Computed values

MACE-MPA-0 (machine-learned potential) gives LiYAuAl in No. 216 an atomic volume of 19.0 Å3/atom.
PBEsol+DMFT predicts that WNi2Al in No. 194 has a max. long-lived d moment (PM state) of 0.062 Bohr magnetons, a maximum instantaneous local moment of a d shell of 1.027 Bohr magnetons and a quasiparticle mass renormalisation of 1.167.
HSE06 gives Cd4SSe2Te in No. 115 (at 2 GPa) a calculated lowest direct bandgap of 1.437 eV.
HSE06 predicts that Cs2Zn2AsP in C2/m has a calculated band gap of 1.17 eV.
PBEsol predicts that Ag2HgGeTe4 in I-4 (+0.75% biaxial strain in the (001) plane) has an E_strained − E_unstrained of 0.394 meV atom⁻¹ and a mean biaxial stress (tension positive) of 0.279 GPa.
HSE06 gives Ba2AlTaO6 in No. 225 (at 8 GPa) a calculated band gap of 5.24 eV.
HSE06 predicts that Zn3In2O6 in R3m (-1.5% biaxial strain in the (0001) plane) has a lowest zone-center optical phonon frequency (negative if imaginary) of 54.50 cm⁻¹.
PBEsol gives BaSr2ZrAl2O9 in No. 164 an atomic volume of 12.2 Å3/atom.
LDA gives InGa4AlP6 in No. 156 an atomic volume of 20.8 Å3/atom.
PET-OMat-S (machine-learned potential) gives Lu5Co4Cu in No. 123 a G_VRH of 46.44 GPa, an E_Hill of 119.2 GPa, an elastic modulus C11 of 159.0 GPa, an elastic modulus C12 of 56.99 GPa, an elastic modulus C13 of 59.02 GPa and an elastic modulus C33 of 160.4 GPa.
HSE06 gives Ba4SnSiO8 in No. 6 an average distance between Si and its 4 nearest neighbours of 1.647 Å and an average distance between Sn and its 4 nearest neighbours of 1.941 Å.
TM predicts that Mg2CdTeSe2 in No. 9 has an energy of mixing ΔE_mix (reference states: Mg2CdTe3 and Mg2CdSe3, both in space group Cc) of 13.43 meV atom⁻¹.